DFT results

tetragonal Zr2Si (dizirconium silicide) in I4/mcm | DFT (r2SCAN) | net magnetic moment μ 0.0 μB per atom
hexagonal Ni2VTe3 in P63/mmc | r2SCAN+rVV10 | net magnetic moment μ 0.0 μB per atom
orthorhombic TiW3 in Immm | DFT (r2SCAN) | net magnetic moment μ 0.0 μB per atom
monoclinic Sc2GeTe4 in C2/m | r2SCAN+rVV10 | net magnetic moment μ 0.0 μB per atom